DFT results

| crystal | symmetry | case | method | remark | result | expt. |
|---|---|---|---|---|---|---|
| CsF6I | No. 166 | - | TASK | doubtful | mean electron mass 4.07 m_e | - |
| F4Ge | No. 217 | - | rev-vdW-DF2 | - | shear modulus (Hill average) 4.19 GPa; Young's modulus (Hill average) 11.08 GPa; elastic constant C11 12.62 GPa; elastic constant C12 9.36 GPa; elastic constant C44 7.71 GPa | - |
| Au2BiIn | No. 123 | -2.25% uniaxial strain parallel to [100] | vdW-DF-C09 | doubtful | mean Fermi velocity 9.812 10⁵ m/s | - |
| CrMn2Pd | No. 225 | - | r2SCAN | doubtful: the cell is unstable against strain in DFT | bulk modulus 111 GPa | - |
| F4HNa5 | No. 12 | +0.5% (010) biaxial strain | PBEsol | - | energy relative to the unstrained cell 0.019 meV/atom; mean in-plane stress, positive in tension 0.444 GPa | - |
| TiMnTe4 | P-3m1 | +3% biaxial strain in the (0001) plane | BEEF-vdW | - | net moment 0.5 μB/atom | - |
| CoNi4Pd2Pt | No. 123 | - | r2SCAN | - | volume 12 Å³/atom | - |
| ordered Cd0.5Zn0.5S | No. 38 | - | PBEsol | doubtful: two programs disagree under PBEsol | extinction coefficient at 193 nm 2.039 | - |
| CaCuGe3Pd2Sr | No. 1 | +1% uniaxial strain parallel to [001] | PBEsol+DMFT | - | largest lasting moment of a d shell in the paramagnet 0.025 μB; largest instantaneous moment of a d shell 0.702 μB; mass enhancement of the quasiparticles 1.008 | - |
| ordered CdS0.6Se0.4 | No. 8 | - | Stillinger-Weber (force field) | - | volume 26 Å³/atom | - |
| BiCd2O6P | No. 36 | - | MACE-MPA-0 (machine-learned potential) | - | bulk modulus 91 GPa | - |
| ordered Ba0.5Ca0.5Pb2 | No. 62 | +3% (010) biaxial strain | HSE06 | doubtful | energy relative to the unstrained cell 10.52 meV/atom | - |
| C6H6In2F2Se4 | P-1 | at 1 GPa | rVV10 | - | theoretical smallest direct gap 2.422 eV | - |
| FeNi3 | No. 139 | - | r2SCAN+rVV10 | - | net moment 1.3 μB/atom | FeNi3 (Cu3Au type, Pm-3m): saturation moment per atom 1.2 μB (0 K, ordered state) |
| In4C3 | R-3m | - | SOGGA | - | volume 17 Å³/atom | - |
| HfSnO4 | I-4m2 | - | r2SCAN+rVV10 | doubtful: it includes the strain energy of another functional's geometry | energy of formation -2.9 eV/atom | - |
| HgO6Ta2 | No. 136 | - | N12-SX | - | theoretical smallest direct gap 3.954 eV | - |
| C5Pb3Si4 | No. 156 | - | MS-B86bl | - | density of states within about 0.4 eV of the Fermi level 0.259 states/eV per atom | - |
| AuV | No. 123 | - | PET-OMat-S (machine-learned potential) | - | volume 16 Å³/atom | - |
| ordered Cd0.4Hg0.2Zn0.4Te | No. 160 | - | r2SCAN | - | mean electron mass 0.07 m_e | - |
| ordered Mg0.5Cd0.5SnO2 | No. 25 | - | r2SCAN+D3(BJ) | - | lattice constant a 3.509 Å; lattice constant b 8.205 Å; lattice constant c 4.647 Å; density 5.437 g/cm³; mean distance to the nearest neighbour 2.052 Å | - |
| Hf2NiPtSi2 | No. 160 | - | LDA | - | energy of formation -0.9 eV/atom | - |
| Fe6PtNi | Fm-3m | - | PBEsol | - | theoretical band gap 0.0 eV | - |
| AlB2-type B2Mo | - | - | rSCAN | - | density of states within about 0.2 eV of the Fermi level 0.481 states/eV per atom; mean Fermi velocity 6.602 10⁵ m/s | - |
| C10H6F2N4 | P-1 | - | HSE06+D3 | - | theoretical smallest direct gap 2.546 eV | - |
| CPbYb3 | No. 221 | - | r2SCAN+rVV10 | - | reflectance at 589 nm 37.56 %; refractive index at 589 nm 1.434; extinction coefficient at 589 nm 1.806; refractive index at 193 nm 0.962; extinction coefficient at 193 nm 1.437 | - |
| Ag2AuGaLa4 | No. 166 | - | SevenNet-l3i5 (machine-learned potential) | - | energy of formation -0.5 eV/atom | - |
| BaAuSeF | P4/nmm | - | PBEsol | - | mean electron mass 0.21 m_e | - |
| AgCu | No. 11 | - | HISS | without LO-TO splitting | top optical phonon 186 cm-1 | - |
| Co2FeNi4Pt | No. 47 | - | PBEsol | - | lowest optical phonon at the zone centre (negative if imaginary) 128.5 cm⁻¹ | - |
| CaCrF6 | R-3 | - | LDA | - | energy of formation -3.3 eV/atom | - |
| Al3RhTi2 | No. 65 | - | PBEsol | - | energy of formation -0.6 eV/atom | - |